| formula | symmetry | case | theory | remark | result |
|---|---|---|---|---|---|
| GaInO$_4$Zn | No. 160 | point defect Na$_{Zn}$ | r2SCAN | - | unpaired electrons (charge 0) 1; unpaired electrons (charge -1) 0.0 |
| an isolated pair of neutral Si and Re atoms | - | lowest electronic state found, relative to the separate atoms | scalar-relativistic Hartree-Fock | not checked against measurements | interaction energy (0.25 Å apart) 9802.7 eV; interaction energy (0.3 Å apart) 6243.7 eV; interaction energy (0.35 Å apart) 4185.1 eV; interaction energy (0.4 Å apart) 2914.5 eV; interaction energy (0.45 Å apart) 2074.3 eV; interaction energy (0.5 Å apart) 1495.7 eV |
| amorphous Al2O3 between W(110) electrodes | - | Al atom (bonded to 6 O at 1.82 to 2.19 Å; 3.3 Å into the amorphous Al2O3 from the electrode's outer plane) in a stack | LAK ΔSCF on r2SCAN geometries | atoms' shifts narrowly missed their lab check; one small model of the interface; the stack has a lower, rebuilt form; the shift's zero is unsure by a few tenths of an eV; the frozen core made Al's shifts 12% off in test molecules | core-level Al 2p binding-energy shift (relative to the mean line 3 to 5.5 Å from the metal in the amorphous Al2O3) -0.03 eV |
| clean GaP (110) | - | reaction Te (adatom) + P (top layer) → Te (top layer) + P (adatom) (an adatom's exchange into the top layer), 1.25 nm² surface cell | rev-vdW-DF2//r2SCAN+rVV10 | not checked against measurements; a lower path may exist | activation barrier 1.75 eV; reverse barrier 0.99 eV |
| SiH4 adsorbed on Ru(0001), with a quarter layer of O in hcp hollows (2×2) | - | coverage 0.99 per nm², reacted: split into SiH2 (on Ru) and 2 × H (on Ru), 2 Si-H bonds opened | rev-vdW-DF2 | - | shortest bond from adsorbate Si to surface Ru 2.34 Å |
| amorphous TiO$_2$ with 4.1 OH/nm² | - | reaction O-[C6H11]* + MoCl5 → O-MoCl4* + [C6H11]Cl at a full inhibitor layer of 3-hexyne (bound by hexyne + H* → C6H11*; 2.7 per nm²), less one molecule per cell,, 1.46 nm² supercell | r2SCAN+rVV10 | not checked against measurements; an unconfirmed saddle; one patch of a glass that a learned potential made | transition-state energy (relative to the separated reactants) 0.01 eV; activation barrier (from the adsorbed state) 1.46 eV |
| F⁻ formation from gas-phase ReF$_5$⁻ by neutral loss of ReF$_4$ | - | - | ωB97M-V//ωB97X-D3(BJ) | not checked against measurements | dissociation energy at 0 K 4.08 eV |
| amorphous In-Zn oxide (In:Zn = 1:1) | - | O atom (bonded to 3 In and 1 Zn; 2.77 Å from the defect) at an O vacancy holding two H (charge 0; as two H on metals; the missing O was bonded to 2 In and 1 Zn; nearest metals Zn at 1.9 Å, In at 2.0 Å, In at 2.1 Å, In at 3.1 Å and In at 3.4 Å) | HSE06 on r2SCAN geometries | such values missed their lab check; a learned potential made the glass; includes a lasting rearrangement of the glass | quadrupole coupling C_Q of ¹⁷O -2.36 MHz |
| wurtzite AlN with Be on 8.33% of the cation sites and O on 8.33% of the anion sites | - | zero pressure, one Al$_{44}$Be$_4$N$_{44}$O$_4$ SQS, single-domain state | LDA | not checked against measurements | piezoelectric constant e33 1.81 C/m²; piezoelectric constant e31 -0.33 C/m²; piezoelectric constant e15 -0.25 C/m²; piezoelectric constant e31,f of a clamped film -0.83 C/m² |
| CH$_3$C(CH$_2$)NH$_2$* → CH$_2$C(CH$_2$)NH$_2$* + H* on the Mo/N-terminated β-Mo$_2$N(001) surface | - | - | harmonic transition-state theory on optB88-vdW//rev-vdW-DF2 | the same calculation in rev-vdW-DF2 missed its lab check on barriers; the program warned about an electronic state | log10 of the backward rate constant in s⁻¹ (300 °C, per site at unit coverages) 4.9 |
| regular Hf-O bond near the interface of monoclinic HfO2(001) on amorphous SiO2 | - | 0.3 Å into the monoclinic HfO2 from interface 1, total charge 0, reaction: Hf-O + H2 → Hf-H + H-O | HSE06 | one path at one site in one model; not checked against measurements | forward barrier 1.67 eV; reverse barrier 0.61 eV; reaction energy (final less initial state) 1.06 eV |
| MoOCl4 adsorbed on fluorinated monoclinic HfO2(-111), with 18.3 F per nm² | - | coverage 0.76 per nm², intact | ωB97M-V//r2SCAN+rVV10 | not checked against measurements; the surface is metastable, as it has a lower form | adsorption energy (negative if bound) -0.84 eV |
| an isolated pair of neutral Mg and S atoms | - | lowest electronic state found, relative to the separate atoms | scalar-relativistic CCSD(T) | not checked against measurements | interaction energy (0.125 Å apart) 9831.7 eV; interaction energy (0.15 Å apart) 7235.0 eV; interaction energy (0.2 Å apart) 4238.9 eV; interaction energy (0.25 Å apart) 2663.3 eV; interaction energy (0.3 Å apart) 1779.3 eV; interaction energy (0.35 Å apart) 1257.4 eV |
| (101) surface of α-cristobalite SiO$_2$ with 4.9 NH$_2$ groups per nm² | - | band of the rock of CH2 bonded to C and N (mixed with the rock of CH3 bonded to C; rock of CH3 bonded to N; the higher in wavenumber of 2 such; one mode per cell) at the reacting site after the step N-H* + Hf(NEtMe)4 → N-Hf(NEtMe)3* + HNEtMe, cell area 1.6 nm² | PBEsol | not checked against measurements; one of several forms of this termination; the product may have lower forms; rough, from few k-points | infrared intensity (per cell, summed over both in-plane directions) 6.3 km/mol |
| amorphous Ta$_2$O$_5$ with 4.7 OH/nm² | - | reaction O-H* + Ru(tmm)(CO)3 → O-Ru(CO)3(tmm·H)* (Ru(tmm)(CO)3 = tricarbonyl(trimethylenemethane)ruthenium) at a full inhibitor layer of acetic acid (bound by AcOH + OH* → C2H3O2* + H2O; 3.9 per nm²), less one molecule per cell,, 1.27 nm² supercell | ωB97M-V//r2SCAN+rVV10 | not checked against measurements; one patch of a glass that a learned potential made; the slab has a lower form | transition-state energy (relative to the separated reactants) -0.01 eV; activation barrier (from the adsorbed state) 1.21 eV; shift of the transition-state energy by the inhibitor (inhibited less uninhibited surface, each at its best site) -0.25 eV; reaction energy (from the separated reactants to the adsorbed products) -0.91 eV |
| gas-phase reaction Al(CH3CH(CH2)CH3)Cl2 → AlCl2 + CH3CH(CH2)CH3 | - | - | a collision-limit estimate on r2SCAN-D4//PBE0-D3(BJ) with Lindemann falloff | not checked against measurements | log10 of an upper bound on the rate constant in s⁻¹ (300 °C, in 100 Pa of N2) -8.3 |